Q: What does vdW-DF2 give for WMo2 (space group Fmmm, orthorhombic)?
A: The volume per atom is 16.9 Å³/atom.

Q: What does HSE give for ordered Ba0.5Sr0.5As (space group P-6m2, hexagonal) (on the lattice of BaCaAs2)?
A: The theoretical bandgap energy is 0.58 eV.